Simulation summary

| Crystal | Symmetry | Method | Remark | Alloy formation enthalpy from the I4mm parent compounds RbKZnO2 and CsKZnO2 [meV/atom] |
|---|---|---|---|---|
| orthorhombic CsK2O4RbZn2 | #38 | DFT-HSE06 | doubtful: it includes the strain energy of another functional's geometry | 3.115 |